HSE06 hybrid DFT run on NaAlF₄ (Cmcm, orthorhombic) finished: calculated direct band gap = 9.19 eV
r2SCAN+rVV10 run on NaBaIr4As4 (Cmmm) finished: calculated bandgap energy = 0.00 eV
r2SCAN+rVV10 with independent particles and HSE06's gap, where absorption reaches 1 per μm run on CsSbS₂ (C2/c, monoclinic), gap: HSE06, wavelength: 589, thickness: 500 finished: photon energy at α = 1 × 10⁴ cm⁻¹ = 2.74 eV
r2SCAN+rVV10 run on EuSn2Cl6 (P-62m) finished: volume = 24.1 Å³ per atom